First-principles data

formula, system, functional, remark, result
amorphous In-Ga-Zn oxide (In:Ga:Zn = 3:1:2), "O atom (bonded to 3 In and 1 Ga; 2.95 Å from the defect) at an O vacancy holding one H (charge +1; as H on metal; the missing O was bonded to 3 In; nearest metals In at 2.0 Å, In at 2.0 Å, In at 2.2 Å, Ga at 3.5 Å and Zn at 3.7 Å)", HSE06 on r²SCAN geometries, "such values missed their lab check; a learned potential made the glass; the sign means little, as η is near 1", nuclear quadrupole coupling constant C_Q of ¹⁷O -1.74 MHz
a-In–Ga–Zn–O with cation ratio In:Ga:Zn = 4:2:3, "O atom (bonded to 1 Ga and 3 Zn at 1.94 to 2.11 Å), non-defective cell, melt-quench realization 4", r2SCAN meta-GGA, such values missed their lab check; a learned potential made the glass, nuclear quadrupole coupling constant C_Q of ¹⁷O 3.06 MHz; asymmetry ηQ of the quadrupole coupling tensor 0.61
amorphous In-Ga-Zn oxide (In:Ga:Zn = 1:3:6), "O atom (bonded to 1 Ga and 4 Zn; 3.95 Å from the defect) at an O vacancy holding one H (charge +1; as H on metal; the missing O was bonded to 1 Ga and 3 Zn; nearest metals Zn at 1.8 Å, Zn at 1.9 Å, Zn at 2.3 Å, Ga at 2.8 Å and Zn at 3.3 Å)", HSE06 on r²SCAN geometries, such values missed their lab check; a learned potential made the glass, nuclear quadrupole coupling constant C_Q of ¹⁷O -2.86 MHz
low-density a-InGaZnO₄ (ρ = 5.53 g/cm³), "O atom (bonded to 2 In and 2 Zn; 3.11 Å from the defect) at interstitial H (charge -1; as a hydroxyl; nearest metals In at 2.5 Å, In at 2.7 Å, Zn at 2.7 Å, In at 2.7 Å and In at 2.9 Å)", HSE06 on r²SCAN geometries, "such values missed their lab check; a learned potential made the glass; metals trap two of the electrons, and in HSE06 such forms are almost never as stable as charge +1; includes a lasting rearrangement of the glass; the sign means little, as η is near 1", nuclear quadrupole coupling constant C_Q of ¹⁷O 2.47 MHz
a-In–Ga–Zn–O with cation ratio In:Ga:Zn = 1:1:2, "O atom (bonded to 1 In, 1 Ga and 1 Zn; to 1 In, 1 Ga and 2 Zn without the defect; 2.88 Å from the defect) at an O vacancy holding one H (charge +1; as H on metal; the missing O was bonded to 1 In and 2 Zn; nearest metals Zn at 1.8 Å, In at 2.0 Å, Zn at 2.8 Å, Zn at 2.9 Å and Zn at 3.0 Å)", HSE06 on r²SCAN geometries, such values missed their lab check; a learned potential made the glass, nuclear quadrupole coupling constant C_Q of ¹⁷O 5.57 MHz
amorphous oxide of Ga and Zn in the atomic ratio 2:1, "O atom (bonded to 2 Ga and 1 Zn; 2.19 Å from the defect) at an O vacancy holding one H (charge -1; as H on metal; the missing O was bonded to 2 Ga and 2 Zn; nearest metals Ga at 1.1 Å, Ga at 1.7 Å, Zn at 2.5 Å, Ga at 3.2 Å and Zn at 3.4 Å)", r2SCAN meta-GGA, "such values missed their lab check; a learned potential made the glass; metals trap two of the electrons, and in HSE06 such forms are almost never as stable as charge +1; includes a lasting rearrangement of the glass", nuclear quadrupole coupling constant C_Q of ¹⁷O 4.96 MHz; asymmetry ηQ of the quadrupole coupling tensor 0.28
amorphous In-Ga-Zn oxide (In:Ga:Zn = 3:1:1), "O atom (bonded to 4 In; 2.91 Å from the defect) at an O vacancy holding one H (charge +1; as H on metal; the missing O was bonded to 3 In; nearest metals In at 2.1 Å, In at 2.1 Å, In at 2.1 Å, Ga at 3.5 Å and In at 3.8 Å)", HSE06 on r²SCAN geometries, such values missed their lab check; a learned potential made the glass, nuclear quadrupole coupling constant C_Q of ¹⁷O -1.49 MHz
a-In–Ga–Zn–O with cation ratio In:Ga:Zn = 2:2:1, "O atom (bonded to 1 In, 1 Ga and 2 Zn at 1.96 to 2.11 Å), non-defective cell, melt-quench realization 7", r²SCAN with semicore states, such values missed their lab check; a learned potential made the glass, nuclear quadrupole coupling constant C_Q of ¹⁷O -1.58 MHz